Simulation summary

Crystal & System & Method & Remark & in-plane infrared intensity I$_x$ + I$_y$ per cell [km/mol] \\
\hline
α-cristobalite SiO2(101) with 4.9 single silanols per nm² & band of the Si-O stretch of OH bonded to Hf and Si (one mode per cell) at the reacting site before the step O-Hf(OMe)3* → O-HfH(OMe)2* + H2C=O (earlier: Hf(OMe)4 monomer binds at O-H and loses OMe as MeOH), 1.6 nm² cell & DFT (PBEsol) & not checked against measurements; rough, from few k-points & 170 \\